Relaxed structures from a DFT study of interstitial P in Mg3CdTe4 (P-43m)

They can include metastable forms and reference structures, such as a clean host or a free molecule. Learned potentials proposed many of the starting structures, and made any amorphous part.

A periodic cell (Cd6Mg18PTe24, atomic moments summing to 0.5 μB), relaxed in r2SCAN+rVV10:
49
Lattice="6.4584 -6.4584 6.4584 6.4584 -6.4584 -6.4584 6.4584 12.9167 0" pbc="T T T"
Te 11.259 4.85 -4.865
Te 8.104 -4.83 -4.837
Te 11.257 -1.69 -4.788
Te 8.109 1.658 -4.843
Mg 9.728 -6.459 -3.282
Mg 6.489 -3.181 -3.292
Mg 9.671 -0.007 -3.26
Mg 9.687 6.477 -3.276
Mg 12.88 -3.252 -3.189
Mg 12.845 3.267 -3.242
Te 8.153 -8.125 -1.721
Te 4.825 -4.744 -1.733
Te 11.246 1.627 -1.664
Te 7.996 4.869 -1.745
Te 11.313 -11.211 -1.59
Te 11.255 -4.852 -1.615
Te 8.1 -1.632 -1.64
Te 4.858 1.635 -1.625
Te 1.799 -1.655 -1.487
Te 14.386 -1.629 -1.543
Cd 6.66 -6.32 -0.239
Mg 9.527 3.166 -0.175
Mg 16.142 -3.2 -0.063
Mg 9.717 -9.632 0.013
Cd 12.94 -6.439 0
Mg 9.657 -3.251 -0.001
Cd 6.506 0.015 0.008
Mg 3.24 3.211 -0.009
Mg 3.315 -3.308 0.131
Cd 12.778 0.004 0.061
Cd 6.508 6.388 0.137
Te 10.866 5.338 0.924
Te 11.294 -8.042 1.63
Te 14.554 1.635 1.561
Te 8.102 -4.86 1.667
Te 4.912 -1.632 1.654
Te 11.182 -1.647 1.663
Te 8.116 1.666 1.675
Te 8.063 8.109 1.747
Mg 12.874 -3.241 3.164
P 11.365 4.638 3.221
Mg 9.716 -6.477 3.278
Mg 6.498 -3.225 3.255
Mg 9.696 0.026 3.29
Mg 9.629 6.461 3.423
Mg 13.19 3.021 3.479
Te 8.109 -1.629 4.848
Te 11.326 1.524 4.955
Cd 6.473 -6.466 6.421

A periodic cell (Cd6Mg18PTe24, charge +3), relaxed in HSE06:
49
Lattice="6.4584 -6.4584 6.4584 6.4584 -6.4584 -6.4584 6.4584 12.9167 0" pbc="T T T"
Cd 6.378 -6.296 -6.281
Te 11.381 4.755 -4.852
Te 8.148 1.635 -4.746
Te 8.173 -4.752 -4.608
Mg 9.778 -0.041 -3.293
Mg 12.967 3.1 -3.292
Mg 9.78 6.336 -3.301
P 6.686 -3.18 -3.227
Mg 6.525 3.256 -3.183
Mg 9.832 -6.491 -3.077
Te 5.13 -4.698 -1.738
Te 8.16 -1.826 -1.652
Te 14.664 -1.675 -1.652
Te 14.522 4.794 -1.748
Te 11.427 -4.81 -1.631
Te 1.675 -1.602 -1.618
Te 11.328 1.577 -1.646
Te 4.858 1.662 -1.596
Te 8.203 4.845 -1.63
Mg 16.125 3.224 -0.173
Cd 13.122 -6.37 -0.051
Cd 12.871 -0.184 -0.145
Mg 16.184 -3.285 0.007
Cd 6.478 -0.002 -0.041
Mg 9.74 3.181 -0.033
Mg 3.34 3.322 0.041
Cd 6.538 6.444 -0.023
Mg 9.859 -3.339 0.069
Mg 3.298 -3.149 0.114
Cd 6.719 -6.664 0.179
Te 11.067 -7.897 1.453
Te 8.05 -4.716 1.623
Te 8.174 1.552 1.561
Te 11.303 4.805 1.608
Te 8.216 8.05 1.582
Te 4.88 -1.564 1.653
Te 11.343 -1.646 1.664
Te 14.615 1.64 1.659
Te 4.96 4.821 1.653
Mg 9.777 -9.592 3.169
Mg 9.658 -6.248 3.226
Mg 9.734 -0.015 3.231
Mg 6.601 3.191 3.173
Mg 9.759 6.443 3.231
Mg 6.479 -3.148 3.264
Mg 12.828 3.211 3.261
Te 4.907 -4.827 4.808
Te 8.166 -1.658 4.852
Te 11.315 1.585 4.852

A periodic cell (Cd6Mg18PTe24, charge +2, net moment 1 μB), relaxed in HSE06:
49
Lattice="6.4584 -6.4584 6.4584 6.4584 -6.4584 -6.4584 6.4584 12.9167 0" pbc="T T T"
Te 8.067 -4.79 -4.833
Te 11.262 -1.601 -4.835
Te 8.085 1.667 -4.804
Te 11.292 4.847 -4.795
P 9.967 -3.494 -3.564
Mg 9.681 -6.58 -3.193
Mg 6.359 -3.177 -3.16
Mg 9.636 0.081 -3.151
Mg 12.9 3.233 -3.211
Mg 9.681 6.484 -3.228
Te 4.847 1.611 -1.651
Te 8.128 4.778 -1.655
Te 11.258 -11.243 -1.625
Te 11.285 -4.826 -1.569
Te 1.691 -1.671 -1.643
Te 8.06 -1.612 -1.601
Te 14.555 -1.6 -1.589
Te 11.284 1.651 -1.612
Te 14.516 4.815 -1.604
Te 11.267 8.078 -1.604
Mg 3.227 3.238 -0.188
Cd 6.675 6.645 -0.23
Mg 16.141 -3.194 0.038
Cd 12.904 0.026 0.02
Mg 9.721 3.245 0.036
Mg 16.095 3.217 0.026
Cd 12.895 6.455 0.023
Mg 9.694 9.66 0.042
Cd 13.043 -6.584 0.147
Mg 9.635 -3.181 0.087
Cd 6.431 0.025 0.051
Te 11.235 -8.086 1.635
Te 8.07 -4.828 1.644
Te 4.82 -1.635 1.642
Te 11.279 -1.611 1.644
Te 8.101 1.64 1.627
Te 14.531 1.63 1.657
Te 11.285 4.837 1.667
Te 8.079 8.091 1.676
Mg 9.667 -6.43 3.225
Mg 6.442 -3.243 3.214
Mg 12.885 -3.206 3.226
Mg 9.704 0.028 3.213
Mg 12.912 3.233 3.228
Mg 9.689 6.451 3.244
Mg 6.592 3.228 3.264
Te 8.068 -1.601 4.769
Te 11.244 1.667 4.842
Cd 12.744 6.256 6.226

A periodic cell (Cd6Mg18PTe24, charge +1), relaxed in HSE06:
49
Lattice="6.4584 -6.4584 6.4584 6.4584 -6.4584 -6.4584 6.4584 12.9167 0" pbc="T T T"
P 5.769 -5.746 -5.302
Te 11.167 -1.752 -4.818
Te 8.183 1.745 -4.837
Te 8.041 -4.953 -4.498
Te 11.413 4.908 -4.504
Mg 9.68 0.007 -3.258
Mg 9.787 -6.647 -3.011
Mg 6.432 -3.165 -3.045
Mg 13.125 3.155 -3.044
Mg 9.612 6.482 -3.021
Te 14.588 -1.623 -1.67
Te 4.769 1.647 -1.687
Te 11.286 1.625 -1.662
Te 11.312 -4.81 -1.611
Te 8.126 -1.564 -1.581
Te 8.025 4.778 -1.552
Te 4.829 -4.826 -1.517
Te 8.235 -8.228 -1.404
Cd 12.906 -0.038 -0.057
Cd 6.463 0.117 -0.054
Cd 6.508 -6.502 0.014
Cd 13.045 -6.377 -0.025
Mg 9.722 -3.196 0.002
Mg 16.246 -3.092 0.007
Mg 3.113 3.106 0.001
Mg 9.691 3.184 -0.002
Cd 6.267 6.368 -0.032
Mg 9.967 -9.925 0.127
Mg 9.669 9.672 0.085
Te 4.805 -1.52 1.543
Te 7.932 8.068 1.52
Te 11.476 -8.11 1.582
Te 8.144 -4.83 1.593
Te 11.295 -1.604 1.638
Te 14.619 1.488 1.595
Te 11.309 4.766 1.597
Te 8.097 1.634 1.652
Mg 6.528 -3.091 3.014
Mg 9.552 6.391 2.986
Mg 9.813 -6.484 3.062
Mg 12.933 3.083 3.086
Mg 12.907 -3.21 3.215
Mg 9.683 -0.002 3.239
Mg 6.469 3.221 3.227
Te 11.081 8.286 4.294
Te 14.734 4.638 4.545
Te 8.095 -1.67 4.816
Te 11.256 1.68 4.812
Cd 12.905 6.465 5.313

A periodic cell (Cd6Mg18PTe24, charge -1), relaxed in HSE06:
49
Lattice="6.4584 -6.4584 6.4584 6.4584 -6.4584 -6.4584 6.4584 12.9167 0" pbc="T T T"
Te 8.101 1.512 -4.876
Te 11.187 4.692 -4.908
Te 9.072 -3.856 -4.607
P 7.305 -5.621 -4.323
Mg 6.46 -3.504 -3.273
Mg 12.693 -3.302 -3.281
Mg 9.624 -0.181 -3.268
Mg 9.746 6.398 -3.27
Mg 9.394 -6.486 -3.245
Mg 12.806 3.214 -3.211
Te 4.888 1.572 -1.817
Te 14.446 -1.735 -1.7
Te 11.184 1.541 -1.666
Te 8.086 4.797 -1.713
Te 11.199 -4.967 -1.592
Te 7.965 -1.703 -1.604
Te 14.487 4.658 -1.52
Te 11.144 8.067 -1.538
Mg 3.539 3.549 -0.458
Mg 16.071 -3.323 -0.078
Cd 12.886 -0.044 -0.06
Mg 9.635 3.196 -0.052
Cd 6.632 6.628 -0.131
Cd 12.874 -6.559 0.004
Mg 9.629 -3.282 -0.037
Mg 3.177 -3.161 0.029
Cd 6.404 -0.012 0.002
Mg 16.153 3.096 0.021
Cd 12.853 6.408 -0.038
Te 5.004 5.025 1.494
Te 11.312 -8.246 1.637
Te 8.036 -4.877 1.607
Te 11.248 -1.674 1.583
Te 14.524 1.526 1.628
Te 8 1.681 1.594
Te 11.21 4.776 1.607
Te 4.721 -1.558 1.66
Te 8.098 8.163 1.686
Mg 9.689 -6.534 3.121
Mg 6.365 -3.254 3.138
Mg 12.963 -3.267 3.096
Mg 9.649 0.036 3.09
Mg 12.908 3.212 3.148
Mg 9.613 6.388 3.215
Te 8.022 -1.578 4.631
Te 11.268 1.62 4.724
Te 14.529 4.806 4.747
Te 11.258 8.022 4.759
Cd 12.929 6.438 6.418

A periodic cell (Cd6Mg18PTe24, net moment 1 μB), relaxed in HSE06:
49
Lattice="6.4584 -6.4584 6.4584 6.4584 -6.4584 -6.4584 6.4584 12.9167 0" pbc="T T T"
Te 11.177 4.684 -4.901
Te 9.001 -3.892 -4.657
P 7.335 -5.613 -4.358
Mg 12.783 -3.268 -3.271
Mg 9.642 -0.116 -3.266
Mg 9.685 6.371 -3.288
Mg 6.406 -3.441 -3.154
Mg 12.799 3.172 -3.236
Mg 9.464 -6.529 -3.128
Te 4.881 1.553 -1.807
Te 14.467 -1.703 -1.682
Te 8.06 4.782 -1.704
Te 11.219 -4.922 -1.62
Te 7.999 -1.691 -1.621
Te 11.195 1.546 -1.65
Te 11.14 8.015 -1.562
Te 14.456 4.655 -1.542
Mg 3.565 3.582 -0.53
Mg 16.069 -3.331 -0.092
Mg 9.636 3.206 -0.054
Cd 6.602 6.598 -0.117
Cd 12.865 -6.557 -0.004
Mg 9.637 -3.279 -0.028
Cd 6.405 -0.02 0.003
Cd 12.88 -0.046 -0.037
Mg 16.142 3.106 0.016
Cd 12.849 6.392 -0.011
Mg 9.635 9.734 0.013
Te 4.961 4.976 1.504
Te 11.31 -8.245 1.638
Te 8.037 -4.878 1.594
Te 14.545 -4.943 1.567
Te 11.243 -1.681 1.591
Te 14.514 1.546 1.624
Te 8.008 1.669 1.578
Te 11.209 4.772 1.617
Te 4.71 -1.566 1.654
Te 8.099 8.138 1.667
Mg 9.672 -6.534 3.125
Mg 6.372 -3.26 3.132
Mg 12.956 -3.277 3.096
Mg 9.652 0.041 3.086
Mg 12.896 3.205 3.164
Mg 9.629 6.399 3.218
Te 8.008 -1.571 4.629
Te 11.264 1.604 4.732
Te 14.526 4.803 4.761
Te 11.264 8.037 4.773
Cd 12.861 6.378 6.394

A periodic cell (Cd6Mg18PTe24, charge -3), relaxed in HSE06:
49
Lattice="6.4584 -6.4584 6.4584 6.4584 -6.4584 -6.4584 6.4584 12.9167 0" pbc="T T T"
Te 7.741 -5.171 -5.126
Te 11.195 4.67 -4.922
Te 8.237 1.478 -4.575
Mg 9.873 6.529 -3.302
Mg 7.057 -3.246 -3.154
P 9.692 -3.233 -3.202
Mg 12.323 -3.212 -3.155
Mg 12.913 3.231 -3.204
Mg 9.643 -5.878 -3.139
Mg 9.73 -0.585 -3.145
Te 8.21 4.85 -1.811
Te 8.128 -8 -1.668
Te 4.979 -4.734 -1.663
Te 14.396 -1.724 -1.665
Te 11.248 1.541 -1.667
Te 4.675 1.809 -1.516
Te 11.609 -5.169 -1.223
Te 7.775 -1.294 -1.226
Mg 9.694 -3.229 -0.517
Cd 6.689 6.721 -0.328
Mg 9.774 -9.599 -0.042
Cd 6.493 -6.425 0.027
Mg 15.968 -3.391 -0.024
Mg 3.405 -3.066 -0.024
Cd 12.888 -0.031 0.027
Mg 9.602 3.142 -0.043
Cd 13.184 -6.782 0.329
Cd 6.198 0.313 0.323
Mg 3.228 3.232 0.608
Te 5.174 5.176 1.33
Te 11.205 4.839 1.549
Te 8.174 8.252 1.535
Te 8.175 -4.743 1.559
Te 11.204 -1.713 1.559
Te 14.626 1.628 1.552
Te 11.379 -8.302 1.863
Te 4.683 -1.479 1.883
Te 7.996 1.841 1.858
Mg 12.915 3.235 3.047
Mg 9.787 -6.382 3.192
Mg 12.871 -3.281 3.216
Mg 6.503 -3.181 3.217
Mg 9.591 -0.072 3.193
Mg 9.498 6.392 3.153
Te 11.235 1.716 4.642
Te 14.6 4.75 4.642
Te 11.162 8.065 4.648
Te 8.245 -1.811 4.938
Cd 12.685 6.196 6.134

A periodic cell (Cd6Mg18PTe24, charge +5), relaxed in HSE06:
49
Lattice="6.4584 -6.4584 6.4584 6.4584 -6.4584 -6.4584 6.4584 12.9167 0" pbc="T T T"
Te 11.45 4.716 -4.782
Te 8.137 1.681 -4.717
Te 8.041 -4.659 -4.636
Mg 9.821 0.012 -3.351
Mg 9.681 6.257 -3.419
P 6.61 -3.22 -3.177
Mg 13.076 3.091 -3.211
Mg 9.817 -6.465 -3.062
Te 5.099 -4.668 -1.769
Te 11.406 -4.77 -1.663
Te 8.001 -1.75 -1.728
Te 11.338 1.59 -1.67
Te 8.217 -8.152 -1.619
Te 14.703 -1.685 -1.623
Te 8.159 4.883 -1.646
Te 4.857 1.757 -1.546
Cd 13.316 -6.164 -0.236
Cd 12.825 -0.236 -0.221
Mg 16.221 3.025 -0.167
Mg 9.712 3.186 -0.118
Mg 9.819 -3.329 0.016
Cd 6.41 0.106 0.044
Mg 3.343 3.445 0.045
Cd 6.503 6.47 -0.026
Mg 16.222 -3.27 0.053
Cd 19.189 0.105 0.133
Mg 3.213 -3.061 0.176
Cd 13.197 6.171 0.235
Te 8.21 1.574 1.545
Te 8.173 -4.836 1.617
Te 11.286 -1.641 1.6
Te 14.555 1.638 1.613
Te 11.231 4.809 1.553
Te 8.213 8.046 1.566
Te 4.868 -1.541 1.669
Te 4.99 4.827 1.684
Te 11.586 -8.254 1.836
Mg 6.545 -3.175 3.174
Mg 12.939 -3.133 3.242
Mg 9.746 -0.006 3.204
Mg 6.661 3.205 3.171
Mg 12.704 3.207 3.216
Mg 16.041 3.228 3.233
Mg 9.724 6.43 3.212
Mg 9.685 -6.239 3.428
Te 4.971 -4.86 4.706
Te 8.064 -8.063 4.824
Te 8.159 -1.656 4.799
Te 11.279 1.585 4.859

A periodic cell (Cd6Mg18PTe24, charge -2, net moment 1 μB), relaxed in HSE06 with forces of up to 0.14 eV/Å left:
49
Lattice="6.4584 -6.4584 6.4584 6.4584 -6.4584 -6.4584 6.4584 12.9167 0" pbc="T T T"
Te 7.827 -5.133 -5.126
Te 11.242 4.709 -4.928
Te 8.217 1.5 -4.633
Mg 9.869 6.529 -3.313
Mg 6.92 -3.255 -3.193
Mg 9.751 -0.44 -3.186
Mg 12.919 3.224 -3.226
Mg 9.566 -5.923 -3.075
Mg 12.346 -3.152 -3.088
P 9.521 -3.082 -3.087
Te 8.237 4.827 -1.817
Te 8.117 -8.022 -1.663
Te 4.966 -4.749 -1.657
Te 14.426 -1.72 -1.66
Te 11.265 1.55 -1.669
Te 4.714 1.774 -1.53
Te 11.557 -5.128 -1.275
Te 7.838 -1.338 -1.255
Mg 9.697 -3.249 -0.318
Cd 6.702 6.645 -0.317
Mg 9.766 -9.622 -0.045
Cd 6.476 -6.452 0.025
Mg 16.022 -3.361 -0.023
Mg 3.385 -3.101 -0.01
Cd 12.908 -0.029 0.014
Mg 9.615 3.136 -0.037
Cd 13.173 -6.748 0.257
Cd 6.204 0.299 0.34
Mg 3.176 3.287 0.465
Te 5.143 5.087 1.338
Te 8.16 8.202 1.542
Te 8.148 -4.78 1.589
Te 11.236 -1.693 1.585
Te 14.623 1.623 1.552
Te 11.214 4.816 1.561
Te 11.378 -8.261 1.804
Te 7.995 1.832 1.849
Te 4.675 -1.485 1.867
Mg 12.915 3.209 3.062
Mg 9.786 -6.402 3.203
Mg 12.893 -3.276 3.222
Mg 6.469 -3.195 3.202
Mg 9.616 -0.041 3.183
Mg 9.532 6.388 3.161
Te 14.623 4.721 4.639
Te 11.26 1.684 4.681
Te 11.188 8.054 4.674
Te 8.218 -1.783 4.875
Cd 12.762 6.202 6.124

A periodic cell (Cd6Mg18PTe24, charge +4, net moment 1 μB), relaxed in HSE06:
49
Lattice="6.4584 -6.4584 6.4584 6.4584 -6.4584 -6.4584 6.4584 12.9167 0" pbc="T T T"
Cd 6.337 -6.329 -6.311
Te 11.432 4.738 -4.812
Te 8.106 -4.694 -4.682
Te 8.142 1.661 -4.74
Mg 9.809 -0.002 -3.33
Mg 9.742 6.294 -3.347
P 6.6 -3.201 -3.213
Mg 13.041 3.107 -3.231
Mg 6.496 3.293 -3.212
Mg 9.795 -6.455 -3.099
Te 5.034 -4.723 -1.708
Te 8.055 -1.725 -1.721
Te 11.34 1.589 -1.656
Te 8.177 -8.133 -1.648
Te 11.385 -4.792 -1.637
Te 14.684 -1.682 -1.626
Te 4.863 1.715 -1.573
Te 8.177 4.853 -1.647
Cd 13.22 -6.253 -0.161
Cd 12.844 -0.212 -0.18
Mg 16.219 3.116 -0.14
Mg 9.725 3.183 -0.073
Mg 9.797 -3.293 0.011
Mg 16.216 -3.276 0.034
Cd 6.445 0.062 0.009
Mg 3.344 3.393 0.033
Cd 6.531 6.451 -0.029
Cd 6.708 -6.69 0.191
Mg 3.254 -3.11 0.15
Te 8.141 -4.804 1.613
Te 11.299 -1.641 1.623
Te 8.185 1.577 1.565
Te 14.584 1.633 1.627
Te 11.266 4.812 1.575
Te 8.208 8.05 1.582
Te 11.443 -8.132 1.708
Te 4.875 -1.55 1.663
Te 4.979 4.823 1.669
Mg 6.518 -3.18 3.206
Mg 9.736 -0.002 3.216
Mg 6.621 3.196 3.193
Mg 12.756 3.213 3.232
Mg 16.101 3.237 3.233
Mg 9.733 6.431 3.22
Mg 9.718 -6.27 3.328
Te 8.099 -8.056 4.823
Te 4.941 -4.853 4.752
Te 8.154 -1.654 4.816
Te 11.303 1.582 4.856

A periodic cell (Cd6Mg18PTe24, charge +4, net moment 1 μB), relaxed in DD-RSH-CAM:
49
Lattice="6.4584 -6.4584 6.4584 6.4584 -6.4584 -6.4584 6.4584 12.9167 0" pbc="T T T"
Cd 6.342 -6.333 -6.315
Te 11.429 4.736 -4.81
Te 8.106 -4.685 -4.673
Te 8.145 1.665 -4.74
Mg 9.808 0.001 -3.332
Mg 9.742 6.29 -3.347
P 6.605 -3.201 -3.213
Mg 13.039 3.108 -3.229
Mg 6.497 3.292 -3.215
Mg 9.796 -6.454 -3.097
Te 8.181 -8.136 -1.651
Te 5.035 -4.713 -1.718
Te 8.057 -1.736 -1.73
Te 11.336 1.592 -1.658
Te 8.18 4.847 -1.651
Te 11.382 -4.787 -1.641
Te 14.686 -1.686 -1.629
Te 4.861 1.721 -1.575
Cd 13.215 -6.256 -0.158
Cd 12.847 -0.209 -0.176
Mg 16.22 3.116 -0.144
Mg 9.726 3.182 -0.072
Mg 9.797 -3.297 0.013
Mg 16.215 -3.274 0.034
Cd 6.447 0.063 0.01
Mg 3.343 3.394 0.032
Cd 6.53 6.45 -0.028
Cd 6.702 -6.685 0.186
Mg 3.255 -3.11 0.154
Te 8.143 -4.802 1.616
Te 11.296 -1.646 1.624
Te 8.188 1.582 1.57
Te 14.591 1.639 1.632
Te 11.264 4.809 1.578
Te 8.212 8.055 1.588
Te 11.443 -8.142 1.718
Te 4.871 -1.553 1.668
Te 4.972 4.818 1.674
Mg 6.519 -3.18 3.208
Mg 9.736 -0.003 3.214
Mg 6.621 3.197 3.192
Mg 12.752 3.212 3.233
Mg 16.1 3.236 3.233
Mg 9.733 6.429 3.22
Mg 9.72 -6.266 3.328
Te 4.937 -4.851 4.749
Te 8.106 -8.061 4.817
Te 8.157 -1.655 4.813
Te 11.297 1.584 4.853

A periodic cell (Cd6Mg18PTe24, charge +3), relaxed in DD-RSH-CAM:
49
Lattice="6.4584 -6.4584 6.4584 6.4584 -6.4584 -6.4584 6.4584 12.9167 0" pbc="T T T"
Cd 6.386 -6.303 -6.291
Te 11.378 4.749 -4.856
Te 8.149 1.638 -4.742
Te 8.181 -4.752 -4.594
Mg 9.779 -0.038 -3.297
Mg 12.962 3.098 -3.295
Mg 9.782 6.327 -3.306
P 6.71 -3.179 -3.229
Mg 6.525 3.255 -3.182
Mg 9.835 -6.495 -3.068
Te 5.148 -4.679 -1.756
Te 14.518 4.788 -1.756
Te 8.172 -1.842 -1.656
Te 14.666 -1.677 -1.655
Te 11.324 1.578 -1.65
Te 11.426 -4.808 -1.632
Te 1.679 -1.61 -1.619
Te 4.851 1.667 -1.598
Te 8.209 4.842 -1.633
Mg 16.119 3.225 -0.18
Cd 12.88 -0.174 -0.133
Cd 13.108 -6.382 -0.038
Mg 16.18 -3.286 0.005
Cd 6.479 -0.002 -0.041
Mg 9.742 3.18 -0.033
Mg 3.338 3.324 0.04
Cd 6.537 6.444 -0.022
Mg 9.865 -3.346 0.075
Mg 3.3 -3.145 0.122
Cd 6.709 -6.652 0.167
Te 11.038 -7.891 1.448
Te 8.049 -4.71 1.626
Te 8.177 1.557 1.565
Te 11.301 4.802 1.608
Te 8.222 8.053 1.586
Te 4.878 -1.564 1.66
Te 11.341 -1.649 1.668
Te 14.62 1.643 1.666
Te 4.956 4.816 1.657
Mg 9.778 -9.588 3.166
Mg 9.652 -6.24 3.226
Mg 9.732 -0.017 3.23
Mg 6.601 3.191 3.176
Mg 9.759 6.44 3.231
Mg 6.48 -3.147 3.267
Mg 12.821 3.21 3.261
Te 4.902 -4.823 4.805
Te 11.309 1.587 4.848
Te 8.167 -1.66 4.851

A periodic cell (Cd6Mg18PTe24, charge +2, net moment 1 μB), relaxed in DD-RSH-CAM:
49
Lattice="6.4584 -6.4584 6.4584 6.4584 -6.4584 -6.4584 6.4584 12.9167 0" pbc="T T T"
Te 8.075 -4.781 -4.823
Te 11.252 -1.608 -4.826
Te 8.086 1.671 -4.802
Te 11.289 4.843 -4.793
P 9.97 -3.497 -3.566
Mg 9.681 -6.588 -3.192
Mg 6.352 -3.176 -3.157
Mg 12.899 3.232 -3.212
Mg 9.681 6.482 -3.229
Mg 9.634 0.088 -3.149
Te 4.845 1.614 -1.657
Te 8.131 4.776 -1.659
Te 11.253 -11.24 -1.629
Te 11.277 -4.818 -1.578
Te 1.694 -1.676 -1.647
Te 8.067 -1.619 -1.608
Te 14.562 -1.603 -1.59
Te 11.281 1.656 -1.614
Te 14.519 4.808 -1.606
Te 11.26 8.081 -1.607
Mg 3.227 3.239 -0.195
Cd 6.672 6.642 -0.228
Mg 16.142 -3.195 0.039
Cd 6.433 0.025 0.049
Cd 12.904 0.026 0.021
Mg 9.721 3.246 0.035
Mg 16.097 3.216 0.026
Cd 12.895 6.454 0.024
Mg 9.692 9.661 0.042
Cd 13.041 -6.581 0.144
Mg 9.634 -3.18 0.092
Te 11.231 -8.089 1.637
Te 8.073 -4.825 1.649
Te 4.818 -1.641 1.645
Te 11.276 -1.614 1.649
Te 8.107 1.643 1.629
Te 14.536 1.634 1.662
Te 11.28 4.833 1.671
Te 8.082 8.095 1.678
Mg 9.667 -6.433 3.225
Mg 6.441 -3.244 3.216
Mg 12.887 -3.205 3.226
Mg 9.705 0.029 3.214
Mg 12.913 3.233 3.227
Mg 9.688 6.452 3.242
Mg 6.6 3.229 3.264
Te 8.071 -1.604 4.763
Te 11.241 1.671 4.838
Cd 12.747 6.258 6.228

A periodic cell (Cd6Mg18PTe24, charge +1), relaxed in DD-RSH-CAM:
49
Lattice="6.4584 -6.4584 6.4584 6.4584 -6.4584 -6.4584 6.4584 12.9167 0" pbc="T T T"
P 5.769 -5.745 -5.297
Te 11.163 -1.757 -4.815
Te 8.188 1.75 -4.834
Te 8.031 -4.957 -4.501
Te 11.417 4.918 -4.508
Mg 9.68 0.007 -3.258
Mg 9.783 -6.644 -3.016
Mg 6.432 -3.167 -3.044
Mg 13.122 3.16 -3.047
Mg 9.613 6.482 -3.021
Te 14.592 -1.627 -1.673
Te 11.283 1.63 -1.667
Te 4.765 1.651 -1.69
Te 11.308 -4.807 -1.616
Te 8.13 -1.568 -1.585
Te 8.029 4.774 -1.556
Te 4.824 -4.823 -1.52
Te 8.239 -8.231 -1.411
Cd 12.906 -0.037 -0.057
Cd 6.463 0.116 -0.053
Cd 6.508 -6.503 0.013
Cd 13.045 -6.377 -0.025
Mg 9.722 -3.197 0.003
Mg 16.248 -3.09 0.009
Mg 3.111 3.104 0.004
Mg 9.691 3.184 -0.002
Cd 6.268 6.369 -0.031
Mg 9.965 -9.923 0.126
Mg 9.669 9.672 0.084
Te 4.801 -1.524 1.547
Te 7.936 8.073 1.524
Te 11.472 -8.116 1.586
Te 8.148 -4.827 1.598
Te 11.291 -1.608 1.641
Te 14.625 1.491 1.6
Te 11.306 4.762 1.602
Te 8.1 1.638 1.656
Mg 6.524 -3.092 3.016
Mg 9.553 6.393 2.988
Mg 9.815 -6.485 3.062
Mg 12.935 3.083 3.086
Mg 12.906 -3.21 3.215
Mg 9.683 -0.002 3.239
Mg 6.468 3.22 3.226
Te 11.079 8.286 4.299
Te 14.742 4.631 4.54
Te 8.099 -1.676 4.812
Te 11.252 1.685 4.808
Cd 12.908 6.46 5.311

A periodic cell (Cd6Mg18PTe24, charge -1), relaxed in DD-RSH-CAM:
49
Lattice="6.4584 -6.4584 6.4584 6.4584 -6.4584 -6.4584 6.4584 12.9167 0" pbc="T T T"
Te 8.104 1.518 -4.875
Te 11.184 4.689 -4.901
Te 9.065 -3.862 -4.613
P 7.309 -5.618 -4.313
Mg 6.461 -3.503 -3.269
Mg 12.697 -3.301 -3.281
Mg 9.624 -0.177 -3.269
Mg 9.743 6.399 -3.269
Mg 9.397 -6.485 -3.242
Mg 12.808 3.212 -3.211
Te 4.885 1.577 -1.824
Te 14.452 -1.738 -1.703
Te 11.18 1.546 -1.67
Te 8.088 4.792 -1.717
Te 11.197 -4.959 -1.595
Te 7.973 -1.705 -1.607
Te 14.491 4.653 -1.525
Te 11.138 8.071 -1.542
Mg 3.535 3.544 -0.456
Mg 16.073 -3.321 -0.077
Cd 12.886 -0.044 -0.061
Mg 9.634 3.197 -0.052
Cd 6.628 6.625 -0.129
Cd 12.875 -6.562 0.003
Mg 9.629 -3.282 -0.035
Mg 3.176 -3.163 0.029
Cd 6.401 -0.011 0.001
Mg 16.152 3.097 0.021
Cd 12.853 6.409 -0.04
Te 4.998 5.018 1.499
Te 11.307 -8.25 1.641
Te 8.04 -4.873 1.611
Te 11.245 -1.677 1.587
Te 14.527 1.532 1.632
Te 8.004 1.684 1.596
Te 11.207 4.773 1.61
Te 4.717 -1.564 1.664
Te 8.101 8.164 1.689
Mg 9.69 -6.534 3.121
Mg 6.366 -3.253 3.138
Mg 12.964 -3.266 3.094
Mg 9.649 0.038 3.088
Mg 12.907 3.212 3.148
Mg 9.614 6.389 3.214
Te 8.029 -1.581 4.625
Te 11.263 1.623 4.72
Te 14.534 4.802 4.744
Te 11.254 8.027 4.756
Cd 12.926 6.436 6.419

A periodic cell (Cd6Mg18PTe24, charge -2, net moment 1 μB), relaxed in DD-RSH-CAM with forces of up to 0.16 eV/Å left:
49
Lattice="6.4584 -6.4584 6.4584 6.4584 -6.4584 -6.4584 6.4584 12.9167 0" pbc="T T T"
Te 7.833 -5.131 -5.123
Te 11.24 4.707 -4.923
Te 8.218 1.506 -4.633
Mg 9.867 6.527 -3.313
Mg 6.917 -3.256 -3.194
Mg 9.751 -0.436 -3.188
Mg 12.919 3.224 -3.227
Mg 9.565 -5.927 -3.074
P 9.52 -3.08 -3.087
Mg 12.35 -3.15 -3.088
Te 8.239 4.822 -1.818
Te 8.118 -8.028 -1.664
Te 4.96 -4.748 -1.66
Te 14.431 -1.722 -1.66
Te 11.263 1.555 -1.671
Te 4.714 1.775 -1.535
Te 11.553 -5.124 -1.279
Te 7.845 -1.345 -1.26
Mg 9.698 -3.25 -0.313
Cd 6.701 6.644 -0.316
Mg 9.767 -9.623 -0.045
Cd 6.475 -6.452 0.025
Mg 16.023 -3.359 -0.022
Mg 3.383 -3.102 -0.009
Cd 12.909 -0.028 0.015
Mg 9.615 3.136 -0.036
Cd 13.172 -6.746 0.255
Cd 6.208 0.295 0.336
Mg 3.175 3.288 0.459
Te 5.139 5.081 1.34
Te 8.163 8.205 1.547
Te 8.15 -4.778 1.594
Te 11.234 -1.696 1.589
Te 14.627 1.628 1.557
Te 11.211 4.811 1.566
Te 11.373 -8.262 1.805
Te 7.998 1.833 1.849
Te 4.673 -1.49 1.868
Mg 12.915 3.21 3.064
Mg 9.786 -6.403 3.203
Mg 12.893 -3.276 3.222
Mg 6.469 -3.195 3.203
Mg 9.616 -0.04 3.182
Mg 9.532 6.389 3.162
Te 14.627 4.718 4.636
Te 11.256 1.687 4.678
Te 11.184 8.059 4.672
Te 8.219 -1.782 4.87
Cd 12.762 6.202 6.125
